First-principles data

| formula | system | method | remark | result |
|---|---|---|---|---|
| reaction Al(CH3CH(CH2)CH3)2(N(CH3)2)* → Al(CH3CH(CH2)CH3)(N(CH3)2)* + CH3CH(CH2)CH3* on Al-terminated Al3Ta(110) | - | optB88-vdW//rev-vdW-DF2 | the same calculation in rev-vdW-DF2 missed its lab check; the saddle is mainly another motion than the bond's breaking | forward activation barrier from the adsorbed reactant 0.06 eV; ETS relative to the gas-phase reactant -2.07 eV |
| dissociation of adsorbed CH3N(CH3)CH2CHN(CH2)CH3 into adsorbed CH3N(CH3)CH2CHN(CH)CH3 and H on the Al/Co-terminated CoAl(110) surface | - | RPBE//rev-vdW-DF2 | - | forward activation barrier from the adsorbed reactant 0.44 eV |
| *CHCCH → *CHCC + *H over Mo(321) | - | RPBE//rev-vdW-DF2 | - | forward activation barrier from the adsorbed reactant 0.66 eV |
| reaction Al(C2H5)2(EtCp)* → Al(C2H5)2* + (EtCp)* on Al/Ir-terminated IrAl(110) | - | r2SCAN+rVV10//rev-vdW-DF2 | the same calculation in rev-vdW-DF2 missed its lab check | forward activation barrier from the adsorbed reactant 0.81 eV; ETS relative to the gas-phase reactant -3.15 eV |
| dissociation of adsorbed CH3C(CH3)O into adsorbed CH3C(CH2)O and H on the N/Ti-terminated TiN(100) surface | - | rev-vdW-DF2 | this method missed its lab check | forward activation barrier from the adsorbed reactant 0.95 eV; ETS relative to the gas-phase reactant -0.01 eV |
| scission of HCHO* into CH2* and O* on the (100) face of the δ phase of Ni2Si terminated by Ni (axes b < a < c) | - | r2SCAN+rVV10//rev-vdW-DF2 | the same calculation in rev-vdW-DF2 missed its lab check | forward activation barrier from the adsorbed reactant 0.65 eV; ETS relative to the gas-phase reactant -0.65 eV |
| elementary step COH* → OH* + C* on NiSi2(111) with Si termination | - | optB88-vdW//rev-vdW-DF2 | the same calculation in rev-vdW-DF2 missed its lab check | forward activation barrier from the adsorbed reactant 0.62 eV |
| dissociation NiI* → Ni* + I* on Ni/Si-terminated NiSi(111) | - | optB88-vdW//rev-vdW-DF2 | the same calculation in rev-vdW-DF2 missed its lab check | forward activation barrier from the adsorbed reactant 0.43 eV |
| the reaction CH2CH* → C2H2* + H* on Mo/Si-terminated tetragonal MoSi2(110) | - | optB88-vdW//rev-vdW-DF2 | the same calculation in rev-vdW-DF2 missed its lab check | forward activation barrier from the adsorbed reactant 0.37 eV |
| reaction [CH3][N]1[Si]2[N]([CH3])[C]12[CH3]* → cyclo[C(CH3)(NCH3)N(CH3)Si]* on Ir(111) | - | r2SCAN+rVV10//rev-vdW-DF2 | the same calculation in rev-vdW-DF2 missed its lab check; only an estimate, as no saddle converged; further bonds break past the saddle | forward activation barrier from the adsorbed reactant 1.16 eV |
| surface decomposition of SiH2F* to SiHF* + H* on the Si termination of tetragonal-phase WSi2(112) | - | optB88-vdW//rev-vdW-DF2 | the same calculation in rev-vdW-DF2 missed its lab check | forward activation barrier from the adsorbed reactant 0.58 eV |
| reaction SiBr2Cl* → SiBr2* + Cl* on Si-terminated ZrSi2(021) (axes c < a < b) | - | RPBE//rev-vdW-DF2 | the saddle has no imaginary mode on a rigid slab; the surface itself rearranges | forward activation barrier from the adsorbed reactant 0.74 eV |
| dissociation of adsorbed NH3 into adsorbed NH2 and H on the Co/Si-terminated CoSi2(110) surface | - | RPBE//rev-vdW-DF2 | - | forward activation barrier from the adsorbed reactant 1.20 eV; ETS relative to the gas-phase reactant 0.55 eV |
| reaction Ru(acac)2(CO)2* → Ru(CH3C(O)CC(CH3)O)(acac)(CO)2* + H* on Al-terminated RuAl(100) precovered with 1.9 acac per nm² | 1.61 nm² cell, acac: acetylacetonate | r2SCAN+rVV10//rev-vdW-DF2 | the same calculation in rev-vdW-DF2 missed its lab check on clean surfaces' barriers; the barrier may be too high, as the path starts above the reactants' lowest state | forward activation barrier from the adsorbed reactant 0.91 eV |
| the reaction Ta(HCl)(NH2)Cl2* → Ta(NH2)Cl2* + HCl* on N-terminated ε-TaN(10-11) | - | rev-vdW-DF2 | this method missed its lab check; a reactant or product has no intact minimum | forward activation barrier from the adsorbed reactant 0.21 eV |
| reaction Mo(N(CH3)2)(NH3)* → Mo(N(CH3)2)(NH2)* + H* on Mo/N-terminated β-Mo2N(001) | - | r2SCAN+rVV10//rev-vdW-DF2 | the same calculation in rev-vdW-DF2 missed its lab check | forward activation barrier from the adsorbed reactant 0.69 eV |
| dissociation of adsorbed cyclo[CH(O)CH2CH2CHCHCH2CH2CH] into cyclo[CCH2CH2CH(O)CHCH2CH2CH]* and H* on Rh(211) | - | optB88-vdW//rev-vdW-DF2 | the same calculation in rev-vdW-DF2 missed its lab check | forward activation barrier from the adsorbed reactant 0.42 eV |
| the reaction COOH* → CO* + OH* on Si-terminated MnP-type RhSi(011) (axes b < a < c) | - | optB88-vdW//rev-vdW-DF2 | the same calculation in rev-vdW-DF2 missed its lab check; the saddle is mainly another motion than the bond's breaking | forward activation barrier from the adsorbed reactant 0.83 eV |
| SiH4(ads) → SiH3(ads) + H(ads) on TiSi2(111) (C54 phase, Si termination, Si precoverage 8.8 nm⁻²) | surface cell area 1.36 nm² | rev-vdW-DF2 | this method missed its lab check on clean surfaces' barriers | forward activation barrier from the adsorbed reactant 0.93 eV; reverse activation barrier from the separately adsorbed products 1.48 eV; ETS relative to the gas-phase reactant 0.71 eV |
| the reaction CH2CH* → C2H2* + H* on Al/Rh-terminated RhAl(110) | - | rev-vdW-DF2 | this method missed its lab check | forward activation barrier from the adsorbed reactant 0.69 eV |
| PH2_ad → PH_ad + H_ad on IrSi (011) (Si-terminated, axes b < a < c) | - | RPBE//rev-vdW-DF2 | - | forward activation barrier from the adsorbed reactant 0.66 eV |
| reaction RuCp2* → Ru(cyclo[CCHCHCHCH])(Cp)* + H* on Ru(10-11) | - | RPBE//rev-vdW-DF2 | the reactant is unbound in this method, so this means little | forward activation barrier from the adsorbed reactant 0.53 eV |
| dissociation of Co(CO)(NO)* into Co(NO)* and CO* on the Co/Si-terminated CoSi(100) surface precovered with 15.4 Si atoms per nm² | surface cell area 1.17 nm² | rev-vdW-DF2 | this method missed its lab check on clean surfaces' barriers; the surface itself rearranges; the layer rearranges into a higher form than its reference, and a lower one may exist | forward activation barrier from the adsorbed reactant 1.27 eV |
| PF2(a) → PF(a) + F(a) on the Si-terminated (110) face of Mo3Si | - | rev-vdW-DF2 | this method missed its lab check | forward activation barrier from the adsorbed reactant 0.30 eV |